First-principles data

Calculations on SrTcO3 [C2/m, #12] with DFT-LDA (remark: doubtful: it includes the strain energy of another functional's geometry) yield a formation energy of -2.48 eV/atom.

Calculations on Ag4Al5 [P-1, #2] with MACE-MPA-0 (machine-learned potential) yield a formation energy of -0.04 eV/atom.

With HSE, we obtain for NbRh5In4 [P4/mmm, #123] (remark: doubtful: it includes the strain energy of another functional's geometry) a formation energy of -0.62 eV/atom.

Calculations on Ta4SiSe8 [F-43m, #216] with PET-MAD-S 1.6 (machine-learned potential) yield a formation energy of -0.79 eV/atom.